DFT results

Crystal, Space group, System, Method, Remark, Result
GeSi₇, R3m, (0001) in-plane biaxial strain of +0.8%, DFT (PBEsol), -, hole eff. mass (directional harmonic avg.) 0.210 m_0; elastic strain energy 1.693 meV per atom; average in-plane stress (tensile positive) 1.634 GPa
SrCaTi₂O₆ (strontium calcium titanium oxide), I4̄2m, (001) in-plane biaxial strain of +1.6%, DFT (LDA), doubtful, hole eff. mass (directional harmonic avg.) 1.827 m_0
Mg₃Zn₅O₈ (magnesium zinc oxide), P3m1, +1.5% [112̄0]/[0001] shear strain, PW91, -, hole eff. mass (directional harmonic avg.) 0.956 m_0
Cs₃LuBr₆ (cesium lutetium bromide), Fm3̄m, -, RPBE, doubtful, hole eff. mass (directional harmonic avg.) 2.801 m_0
Zn₃CdS₂Se₂, P3m1, -, DFT (PBE), -, hole eff. mass (directional harmonic avg.) 0.337 m_0; Hill shear modulus 24.40 GPa; VRH-averaged elastic modulus E 64.07 GPa; C11 88.97 GPa; C12 41.39 GPa
NaCuCl₂ (sodium copper chloride), R3̄m, cell parameters taken from NaCuBr₂, r2SCAN+rVV10, doubtful, hole eff. mass (directional harmonic avg.) 3.319 m_0
α-gallium phosphate, -, (0001) in-plane biaxial strain of +1.5%, DFT (PBE), doubtful: the differences between the cells may be largely numerical noise or rounding, hole eff. mass (directional harmonic avg.) 5.629 m_0
Ga₃In₅Se₅S₃, Pm, (001) in-plane biaxial strain of +2%, r2SCAN+D3(BJ), -, hole eff. mass (directional harmonic avg.) 0.250 m_0; elastic strain energy 6.289 meV per atom; average in-plane stress (tensile positive) 1.904 GPa
ScAlN2, P4/mmm, -, DFT (LDA), -, hole eff. mass (directional harmonic avg.) 0.287 m_0
ZrTi₃O₈ (zirconium titanium oxide), C222, "+3% [001] uniaxial strain, lateral dimensions fixed", DFT (LDA), doubtful, hole eff. mass (directional harmonic avg.) 2.439 m_0
bismuth scandate, R3c, (0001) in-plane biaxial strain of -0.5%, LDA+SOC, doubtful, hole eff. mass (directional harmonic avg.) 1.677 m_0
tantalum pentoxide, Cmmm, (001) in-plane biaxial strain of -0.8%, DFT (PBEsol), -, hole eff. mass (directional harmonic avg.) 2.005 m_0
BiAlO3, R32, -, DFT (PBE), -, hole eff. mass (directional harmonic avg.) 0.952 m_0
Ga₂In₄P₃As₃, Cm, uniaxially strained by -2% along [001], DFT (PBEsol), doubtful: the gap is so narrow that the bands may be inverted, hole eff. mass (directional harmonic avg.) 0.061 m_0
InGa₃O₆ (indium gallium oxide), R3, -, DFT (LDA), doubtful, hole eff. mass (directional harmonic avg.) 1.481 m_0
Ga3NSe3, P-62m, at 1.5 GPa, vdW-DF-cx, -, hole eff. mass (directional harmonic avg.) 1.146 m_0
Ca₂ZrTiO₆ (calcium zirconium titanium oxide), I4/m, -, DFT (r2SCAN), doubtful, hole eff. mass (directional harmonic avg.) 0.758 m_0
Cs₂PbMgBr₆ (cesium lead magnesium bromide), Pmm2, -, r2SCAN+rVV10, -, hole eff. mass (directional harmonic avg.) 0.220 m_0
HfSi₃O₈, C222, -, mBJ, doubtful, hole eff. mass (directional harmonic avg.) 2.646 m_0
GeSiO₄, I4̄, -, optB88-vdW, doubtful, hole eff. mass (directional harmonic avg.) 3.323 m_0
Sn3ZnO4, -, "sheet, +4.5% biaxial strain in its plane", DFT (PBE), -, hole eff. mass (directional harmonic avg.) 2.756 m_0
FeTeSe, Pmn2₁, -, DFT (PBEsol), doubtful: the gap is so narrow that the bands may be inverted, hole eff. mass (directional harmonic avg.) 0.527 m_0
Mg₄Cu₄AsP₃, P4̄3m, -, DFT (r2SCAN), -, hole eff. mass (directional harmonic avg.) 0.246 m_0
ZrVCl₆ (zirconium vanadium chloride), Fm3̄m, -, DFT (PBE), not the ground state, hole eff. mass (directional harmonic avg.) 2.957 m_0; Hill shear modulus 22.51 GPa; VRH-averaged elastic modulus E 57.81 GPa; C11 109.9 GPa; C12 11.93 GPa; C44 12.57 GPa
PbSnZr₂O₆ (lead tin zirconium oxide), P4/mmm, -, revPBE, doubtful, hole eff. mass (directional harmonic avg.) 0.478 m_0
cesium fluoride, Fm3̄m, cell parameters taken from TlF, DFT (r2SCAN), -, hole eff. mass (directional harmonic avg.) 1.272 m_0
BaSrTi2O6, Fm-3m, +3.38% shear strain between [001] and [110], WC, -, hole eff. mass (directional harmonic avg.) 1.231 m_0
BiMnS₃ (bismuth manganese sulfide), C2/m, (010) in-plane biaxial strain of +2.25%, DFT (LDA), doubtful, hole eff. mass (directional harmonic avg.) 0.804 m_0
Al₂In₆P₇As, P3m1, -, DFT (LDA), -, hole eff. mass (directional harmonic avg.) 0.195 m_0
InGaS₂ (indium gallium sulfide), -, 2D slab, PBEsol+D3, -, hole eff. mass (directional harmonic avg.) 3.435 m_0
SnCSi2O8, C2, +1.5% biaxial strain in the (010) plane, PBE+D3(BJ), doubtful, hole eff. mass (directional harmonic avg.) 3.396 m_0
Hf₂N₂O, I4/mmm, -, DFT (r2SCAN), doubtful, hole eff. mass (directional harmonic avg.) 0.601 m_0